## NiRh5Ir4 (P4/mmm, tetragonal), (110) surface plane, 5.7 Å thick film
GGA-PBEsol results
work function φ: 5.24 eV

## CaRuAsF (P4/nmm), (100) surface, 4.0 Å film
rev-vdW-DF2 results
ionization potential: 4.34 eV

## Ga2O3 (Pbcn, orthorhombic), (010) surface plane, 10.0 Å thick film
HSE06 hybrid DFT results
calculated energy gap: 2.71 eV
measured: bulk Ga2O3 (β, C2/m): optical gap = 4.55 eV (single crystal, (010) face, UV transmission)

## Cu2Al3 (P-3m1), Ni substituting for Cu, 1 in 12
GGA-PBEsol results
substitution energy: -1.39 eV